First-principles data

intermetallic SrCaAu (space group No. 107)
functional: r2SCAN
NN Ca–Au separation: 3.12 Å
NN Sr–Au separation: 3.29 Å

La3Rh7Au2 (space group R-3m)
functional: r2SCAN
distance between nearest rhodium atoms: 2.67 Å
NN Rh–Au separation: 2.76 Å
NN La–Rh separation: 3.05 Å
NN La–Au separation: 3.12 Å

YNi3Al2 (space group P6/mmm)
functional: r2SCAN
unscreened Drude plasma energy: 4.23 eV
lowest bare plasma energy over all polarisations: 1.91 eV
lowest plasmon frequency: 15.63 eV
plasmonic quality factor −ε1/ε2 at 633 nm: 0.56
absorptance averaged over the solar spectrum in the opaque limit: 37 %
visible light transmittance of a 10 nm film: 32 %

Ca2ThH8 (space group Immm)
functional: HSE06
calculated minimum direct band gap: 3.30 eV
calculated band gap with SOC: 2.23 eV
calculated Eg^dir (with SOC): 3.28 eV

ZnTeO4 (space group Pbcn)
functional: r2SCAN
E_f: -1.25 eV/atom

strontium copper silicide SrCuSi (space group No. 187)
functional: r2SCAN
Sr 4d PDOS at EF (states/eV/Sr atom): 0.35
Cu 3d PDOS at EF (states/eV/Cu atom): 0.18
Si 3p PDOS at EF (states/eV/Si atom): 0.86

C11H13N5O5 (space group P1)
functional: r2SCAN+rVV10 shifted to the HSE06 gap
n∞: 1.77
high-frequency dielectric constant ε∞: 3.14
index of refraction at 589 nm: 1.81
birefringence in the long-wavelength limit: 0.373
birefringence (λ = 589 nm): 0.419
Abbe number (νd): 24

intermetallic Hf₂Ni₂Sn (space group No. 127)
functional: r2SCAN
electron occupation of the 5d subshell per hafnium atom: 3.2
centre of gravity of the occupied Hf 5d states with respect to the Fermi energy: -2.75 eV
electron occupation of the 3d subshell per nickel atom: 8.8
centre of gravity of the occupied Ni 3d states with respect to the Fermi energy: -2.37 eV
electron occupation of the 5s subshell per tin atom: 1.3
centre of gravity of the occupied Sn 5s states with respect to the Fermi energy: -8.54 eV